Simulation summary

* gaseous SiF(OMe)2, name: fluorodimethoxosilicon: ωB97M-V//ωB97X-D3(BJ) contribution of silicon 3p atomic orbitals to the molecular orbital holding the excess electron in the relaxed anion 37 %, contribution of silicon 3s atomic orbitals to the molecular orbital holding the excess electron in the relaxed anion 34 %, contribution of oxygen 2p atomic orbitals to the molecular orbital holding the excess electron in the relaxed anion 13 %, contribution of fluorine 2p atomic orbitals to the molecular orbital holding the excess electron in the relaxed anion 6 %, contribution of carbon 2p atomic orbitals to the molecular orbital holding the excess electron in the relaxed anion 4 %, excess-electron orbital RMS radius (optimised anion) 1.7 Å